Calculated properties

At the PET-MAD-S 1.6 (machine-learned potential) level, ZrTiSi2 (space group Pmn21) shows a bulk modulus of 132 GPa.
At the PBE+D3(BJ) level, K3SI (space group R3) shows an elastic constant C13 of 10.14 GPa, an elastic constant C33 of 16.08 GPa, an elastic constant C44 of 8.23 GPa, a Poisson's ratio (Hill average) of 0.318, a longitudinal speed of sound in a polycrystal of 3.040 km/s and a transverse speed of sound in a polycrystal of 1.571 km/s.
At the DFT-PBEsol level, KBiZr2O6 (space group P4/mmm) shows a volume of 13.9 Å³/atom.
At the DFT-PBEsol level, NbW2Mo (space group P4mm) shows a lowest optical phonon at the zone centre (negative if imaginary) of 133.7 cm⁻¹.
At the MACE-MPA-0 (machine-learned potential) level, AgIn (space group Pm-3m) shows an elastic constant C11 of 44.82 GPa, an elastic constant C12 of 50.60 GPa and an elastic constant C44 of 8.54 GPa.
According to vdW-DF-C09, Sr2ZrSnO6 (space group P4/mmm) (remark: doubtful: it includes the strain energy of another functional's geometry) has a formation energy of -3.01 eV/atom.
According to DFT-PBEsol, Pb2Hg6SeSTe6 (space group R3m) has a volume of 33.4 Å³/atom.
At the DFT-PBEsol level, NaCl-type cadmium(II) selenide (+2.4% strain applied along the [111] axis) shows a theoretical band gap of 0.00 eV. Experiment gives unstrained CdSe (hexagonal, P63mc) a band gap of 1.75 eV.
According to DFT (r2SCAN), Mn5Ga3Al2 (space group C2/m) has a density of states at the Fermi level of 0.473 states/eV per atom, a spin polarisation near the Fermi level of -35.33 % and a largest spin moment on one atom of 2.910 μB.
At the DFT-PBEsol level, wurtzite cadmium monosulfide (+2% strain applied along the [11-20] axis) shows a mean transverse strain of -0.747 %.
According to HSEsol, BaSrZr2O6 (space group P4/mmm) has a theoretical band gap of 4.74 eV.
At the DFT-PBE level, Ti2SiGe (space group Pmmm) (ε_biax = +1.5% in the (001) plane) shows a density of states within about 0.2 eV of the Fermi level of 0.571 states/eV per atom and a mean in-plane stress, positive in tension of 3.078 GPa.
At the DFT-PBE level, iron diantimonide (space group Pnnm) (lattice parameters set to RuSb2 values) shows a net magnetic moment of 0.27 μB/atom.
At the revTPSS level, protactinium mononitride (space group P63/mmc) shows a theoretical band gap of 0.00 eV.
According to RPBE, ZrTi3CrN5 (space group I4mm) has a theoretical band gap of 0.00 eV.
According to DFT (LDA), La3GdO6 (space group P3m1) has a formation energy of -3.80 eV/atom.